Computed values

According to HSE06 hybrid DFT, μ-Ni₆Ta₇(101̄1) surface (8.3 Å thin film) has a work function of 4.31 eV.
At the DFT (PBEsol) level, tetragonal PdZrHfMg (P4mm) shows an elastic Debye temperature of 284.6 K.
At the r²SCAN+SOC level, hexagonal GaTi₄C₂Se (P6̄m2) shows a density of states within about 0.4 eV of the Fermi level of 0.322 states/eV per atom.
At the DFT (PBEsol) level, tetragonal FeNi(100) surface (P4/nmm) (3.7 Å thin film) shows a work function of 4.41 eV.